Calculated properties

r2SCAN run on RuCo3Ge2Si2 (space group Cm, #8) finished: density of states within about 0.2 eV of the Fermi energy = 0.559 states/eV per atom
PBEsol run on LaNi2Si2 (space group I4/mmm, #139) finished: density of states within about 0.2 eV of the Fermi energy = 0.772 states/eV per atom
PBEsol run on LuIn3 (space group Pm-3m, #221) finished: density of states within about 0.2 eV of the Fermi energy = 0.421 states/eV per atom, direction-averaged Drude plasma frequency = 6.651 eV, directionally averaged resistivity–mean free path product = 10.61 10⁻¹⁶ Ω m²
PBE+D3(BJ) run on TaMoS4 (space group P-6m2, #187), +2% (0001) biaxial strain finished: density of states within about 0.2 eV of the Fermi energy = 0.401 states/eV per atom, E(ε) − E(0) = 11.27 meV/atom, average in-plane stress (σxx + σyy)/2 (tensile > 0) = 5.034 GPa
PBE+D3(BJ) run on As (space group Cmce), -1.5% uniaxial strain along [001] finished: density of states within about 0.2 eV of the Fermi energy = 0.092 states/eV per atom, E(ε) − E(0) = 0.508 meV/atom, uniaxial tensile stress (negative in compression) = -0.513 GPa
WC run on Ir3Ni3GeSi2 (space group P-6, #174) finished: density of states within about 0.2 eV of the Fermi energy = 0.561 states/eV per atom
PBE run on Li2AuGe (space group F-43m, #216), uniaxially strained by +1.6% along [001], zero transverse strain finished: density of states within about 0.2 eV of the Fermi energy = 0.268 states/eV per atom, average vF = 9.426 10⁵ m/s, E(ε) − E(0) = 0.824 meV/atom, uniaxial tensile stress (negative in compression) = 1.159 GPa
PBE run on TaNbC2 (space group P-3m1, #164) finished: density of states within about 0.2 eV of the Fermi energy = 0.458 states/eV per atom, average vF = 4.190 10⁵ m/s, GH = 165.5 GPa, aggregate Young's modulus Y (VRH) = 417.3 GPa, elastic constant C11 = 503.8 GPa, elastic constant C12 = 134.2 GPa